| compound | theory | remark | Ti-N bond length of the adsorbed species [Å] |
|---|---|---|---|
| Ti(NH3)CpCl2 adsorbed on N/Ti-terminated TiN(100) | rev-vdW-DF2 | some starts fell apart, so it may be short-lived | 2.32 |